palladium selenite (PdSeO₃), sheet
functional: hybrid DFT (HSE06)
ionization potential: 6.02 eV

InSc₃Zn₂ (P4/mmm), scandium-site titanium (Ti_{Sc}) (8-fold site), 1 in 12
functional: hybrid DFT (HSE06)
remark: doubtful
net spin magnetic moment per cell: 0.523 Bohr magnetons

Co₂CuNi₃ (P-3m1), neutral nickel vacancy (V_{Ni}), 36-atom cell, from the pure elements
functional: r2SCAN+rVV10
remark: doubtful: it includes the strain energy of another functional's geometry
defect formation energy: 1.72 eV

AlCu₂ (P-3m1), (10-10)-oriented surface, 10.7 Å film
functional: EAM (force field)
remark: doubtful: the cell's symmetry or starting geometry may have kept it from a lower structure
surface energy σ: 1.39 J/m2

BaAg4As2 (P42/mnm), (001) surface, 8.6 Å film
functional: DFT (r2SCAN)
density of electronic states g(E) within roughly 0.2 eV on either side of the Fermi level: 0.249 states/eV per atom

NiPTi (Pnma)
functional: SevenNet-l3i5 (machine-learned potential)
formation enthalpy: -1.12 eV per atom

Cu₂S₂Se₂V (Cmm2)
functional: DFT (LDA)
computed electronic band gap: 0.00 eV

Cd₅MgSTe₅ (P3m1), neutral tellurium vacancy (V_{Te}) (site 4 of 5), 36-atom cell, from the pure elements
functional: r2SCAN+D3(BJ)
remark: doubtful: it includes the strain energy of another functional's geometry
defect formation energy: 3.14 eV

CaCl₂O₂Pb₂, neutral chlorine vacancy (V_{Cl}) in a sheet, 35-atom cell
functional: DFT (LDA)
remark: doubtful
electron affinity: 3.72 eV

GeSbTa (P4/nmm), (100)-oriented surface, 9.3 Å film
functional: DFT (LDA)
remark: doubtful: it includes the strain energy of another functional's geometry
surface energy σ: 1.78 J/m2

CdKN₃O₆ (R3), potassium-site magnesium (Mg_{K}), 1 in 4
functional: DFT-PBEsol
net spin magnetic moment per cell: 1 Bohr magnetons
max. atomic spin moment ms: 0.106 Bohr magnetons

N₆TaTi₅ (C2/m), neutral titanium vacancy (V_{Ti}) (site 2 of 3), 36-atom cell, from the pure elements
functional: r2SCAN+SOC
remark: doubtful: it includes the strain energy of another functional's geometry
defect formation energy: 2.50 eV